Simulation summary

Within scalar-relativistic r²SCAN, a free pair of neutral potassium and krypton atoms (lowest electronic state found, spin-unrestricted) is found to have a net number of unpaired spins at a separation of 2 Å of 1, a net number of unpaired spins at a separation of 2.2 Å of 1, a net number of unpaired spins at a separation of 2.4 Å of 1, a net number of unpaired spins at a separation of 2.6 Å of 1, a net number of unpaired spins at a separation of 2.8 Å of 1 and a net number of unpaired spins at a separation of 3 Å of 1.
Within scalar-relativistic CCSD(T), a free pair of neutral argon and ruthenium atoms (lowest electronic state found, spin-unrestricted) (remark: unlike r2SCAN's) is found to have a net number of unpaired spins at a separation of 0.4 Å of 0.00 and a net number of unpaired spins at a separation of 1 Å of 0.00.
an isolated pair of neutral O and Na atoms (lowest electronic state found, spin-unrestricted) was studied in scalar-relativistic r²SCAN, where its net number of unpaired spins at a separation of 0.07 Å equals 1, its net number of unpaired spins at a separation of 0.1 Å equals 1, its net number of unpaired spins at a separation of 0.125 Å equals 1, its net number of unpaired spins at a separation of 0.15 Å equals 1, its net number of unpaired spins at a separation of 0.2 Å equals 1 and its net number of unpaired spins at a separation of 0.25 Å equals 1.
an isolated pair of neutral Cu and Rh atoms (lowest electronic state found, spin-unrestricted) was studied in scalar-relativistic PBE0 (remark: unlike r2SCAN's), where its net number of unpaired spins at a separation of 1.6 Å equals 2.
Within scalar-relativistic Hartree-Fock, a free pair of neutral cobalt and cadmium atoms (lowest electronic state found, spin-unrestricted) (remark: unlike r2SCAN's) is found to have a net number of unpaired spins at a separation of 1.8 Å of 5 and a net number of unpaired spins at a separation of 2 Å of 5.
an isolated pair of neutral As and Cs atoms (lowest electronic state found, spin-unrestricted) was studied in scalar-relativistic Hartree-Fock (remark: unlike r2SCAN's), where its net number of unpaired spins at a separation of 0.45 Å equals 2, its net number of unpaired spins at a separation of 0.5 Å equals 4 and its net number of unpaired spins at a separation of 2.4 Å equals 2.
a free pair of neutral aluminum and technetium atoms (lowest electronic state found, spin-unrestricted) was studied in scalar-relativistic MP2 (remark: unlike r2SCAN's), where its net number of unpaired spins at a separation of 0.25 Å equals 0.00, its net number of unpaired spins at a separation of 0.3 Å equals 0.00, its net number of unpaired spins at a separation of 0.35 Å equals 0.00, its net number of unpaired spins at a separation of 1.2 Å equals 0.00, its net number of unpaired spins at a separation of 1.6 Å equals 2 and its net number of unpaired spins at a separation of 1.8 Å equals 2.
Within scalar-relativistic MP2, a free pair of neutral molybdenum and iridium atoms (lowest electronic state found, spin-unrestricted) (remark: unlike r2SCAN's) is found to have a net number of unpaired spins at a separation of 0.45 Å of 5, a net number of unpaired spins at a separation of 1.8 Å of 1 and a net number of unpaired spins at a separation of 2 Å of 1.
Within scalar-relativistic LDA, a free pair of neutral beryllium and copper atoms (lowest electronic state found, spin-unrestricted) (remark: unlike r2SCAN's) is found to have a net number of unpaired spins at a separation of 0.25 Å of 1, a net number of unpaired spins at a separation of 0.3 Å of 1, a net number of unpaired spins at a separation of 0.35 Å of 1, a net number of unpaired spins at a separation of 0.4 Å of 1, a net number of unpaired spins at a separation of 0.45 Å of 1 and a net number of unpaired spins at a separation of 0.5 Å of 1.
Within scalar-relativistic r²SCAN, a free pair of neutral calcium and germanium atoms (lowest electronic state found, spin-unrestricted) is found to have a net number of unpaired spins at a separation of 0.6 Å of 4, a net number of unpaired spins at a separation of 0.7 Å of 4, a net number of unpaired spins at a separation of 0.8 Å of 4, a net number of unpaired spins at a separation of 0.9 Å of 2, a net number of unpaired spins at a separation of 1 Å of 0.00 and a net number of unpaired spins at a separation of 1.1 Å of 0.00.
a free pair of neutral helium and zinc atoms (lowest electronic state found, spin-unrestricted) was studied in scalar-relativistic r²SCAN, where its net number of unpaired spins at a separation of 0.25 Å equals 2, its net number of unpaired spins at a separation of 0.3 Å equals 2, its net number of unpaired spins at a separation of 0.35 Å equals 2, its net number of unpaired spins at a separation of 0.4 Å equals 2, its net number of unpaired spins at a separation of 0.45 Å equals 2 and its net number of unpaired spins at a separation of 0.5 Å equals 2.
Within scalar-relativistic Hartree-Fock, a free pair of neutral silver and osmium atoms (lowest electronic state found, spin-unrestricted) (remark: unlike r2SCAN's) is found to have a net number of unpaired spins at a separation of 0.45 Å of 1, a net number of unpaired spins at a separation of 1.6 Å of 5, a net number of unpaired spins at a separation of 1.8 Å of 5, a net number of unpaired spins at a separation of 2 Å of 5, a net number of unpaired spins at a separation of 2.2 Å of 5 and a net number of unpaired spins at a separation of 2.4 Å of 5.
Within scalar-relativistic r²SCAN, a free pair of neutral zinc and rhodium atoms (lowest electronic state found, spin-unrestricted) is found to have a net number of unpaired spins at a separation of 0.3 Å of 1, a net number of unpaired spins at a separation of 0.35 Å of 3, a net number of unpaired spins at a separation of 0.4 Å of 3, a net number of unpaired spins at a separation of 0.45 Å of 3, a net number of unpaired spins at a separation of 0.5 Å of 1 and a net number of unpaired spins at a separation of 0.6 Å of 1.
Within scalar-relativistic ωB97M-V, a free pair of neutral silicon and cesium atoms (lowest electronic state found, spin-unrestricted) (remark: unlike r2SCAN's) is found to have a net number of unpaired spins at a separation of 1.1 Å of 1 and a net number of unpaired spins at a separation of 2.4 Å of 1.
Within scalar-relativistic MP2, a free pair of neutral palladium and platinum atoms (lowest electronic state found, spin-unrestricted) (remark: unlike r2SCAN's) is found to have a net number of unpaired spins at a separation of 1.6 Å of 0.00, a net number of unpaired spins at a separation of 1.8 Å of 0.00, a net number of unpaired spins at a separation of 2 Å of 0.00 and a net number of unpaired spins at a separation of 2.2 Å of 0.00.
Within scalar-relativistic MP2, an isolated pair of neutral Fe and Hg atoms (lowest electronic state found, spin-unrestricted) (remark: unlike r2SCAN's) is found to have a net number of unpaired spins at a separation of 1 Å of 2.
a free pair of neutral carbon and molybdenum atoms (lowest electronic state found, spin-unrestricted) was studied in scalar-relativistic r²SCAN, where its net number of unpaired spins at a separation of 1 Å equals 2, its net number of unpaired spins at a separation of 1.1 Å equals 2, its net number of unpaired spins at a separation of 1.2 Å equals 2, its net number of unpaired spins at a separation of 1.3 Å equals 2 and its net number of unpaired spins at a separation of 1.4 Å equals 2.
a free pair of neutral carbon and chlorine atoms (lowest electronic state found, spin-unrestricted) was studied in scalar-relativistic r²SCAN, where its net number of unpaired spins at a separation of 0.8 Å equals 1, its net number of unpaired spins at a separation of 0.9 Å equals 1, its net number of unpaired spins at a separation of 1 Å equals 1, its net number of unpaired spins at a separation of 1.1 Å equals 1, its net number of unpaired spins at a separation of 1.2 Å equals 1 and its net number of unpaired spins at a separation of 1.3 Å equals 1.
a free pair of neutral scandium and lanthanum atoms (lowest electronic state found, spin-unrestricted) was studied in scalar-relativistic r²SCAN, where its net number of unpaired spins at a separation of 1.4 Å equals 4, its net number of unpaired spins at a separation of 1.5 Å equals 4, its net number of unpaired spins at a separation of 1.6 Å equals 4, its net number of unpaired spins at a separation of 1.8 Å equals 4, its net number of unpaired spins at a separation of 2 Å equals 0.00 and its net number of unpaired spins at a separation of 2.2 Å equals 0.00.
Within scalar-relativistic r²SCAN, a free pair of neutral phosphorus and krypton atoms (lowest electronic state found, spin-unrestricted) is found to have a net number of unpaired spins at a separation of 1.1 Å of 1, a net number of unpaired spins at a separation of 1.2 Å of 1, a net number of unpaired spins at a separation of 1.3 Å of 1, a net number of unpaired spins at a separation of 1.4 Å of 1, a net number of unpaired spins at a separation of 1.5 Å of 1 and a net number of unpaired spins at a separation of 1.6 Å of 1.
Within scalar-relativistic r²SCAN, an isolated pair of neutral Tc and Sb atoms (lowest electronic state found, spin-unrestricted) is found to have a net number of unpaired spins at a separation of 0.35 Å of 2, a net number of unpaired spins at a separation of 0.4 Å of 2, a net number of unpaired spins at a separation of 0.45 Å of 2, a net number of unpaired spins at a separation of 0.5 Å of 6, a net number of unpaired spins at a separation of 0.6 Å of 2 and a net number of unpaired spins at a separation of 0.7 Å of 0.00.
Within scalar-relativistic r²SCAN, a free pair of neutral lithium and krypton atoms (lowest electronic state found, spin-unrestricted) is found to have a net number of unpaired spins at a separation of 0.8 Å of 1, a net number of unpaired spins at a separation of 0.9 Å of 1, a net number of unpaired spins at a separation of 1 Å of 1, a net number of unpaired spins at a separation of 1.1 Å of 1, a net number of unpaired spins at a separation of 1.2 Å of 1 and a net number of unpaired spins at a separation of 1.3 Å of 1.
Within scalar-relativistic r²SCAN, a free pair of neutral zinc and ruthenium atoms (lowest electronic state found, spin-unrestricted) is found to have a net number of unpaired spins at a separation of 2.2 Å of 4 and a net number of unpaired spins at a separation of 2.4 Å of 4.
an isolated pair of neutral Be and Si atoms (lowest electronic state found, spin-unrestricted) was studied in scalar-relativistic Hartree-Fock (remark: unlike r2SCAN's), where its net number of unpaired spins at a separation of 0.6 Å equals 2, its net number of unpaired spins at a separation of 1.1 Å equals 2, its net number of unpaired spins at a separation of 1.5 Å equals 4 and its net number of unpaired spins at a separation of 1.6 Å equals 4.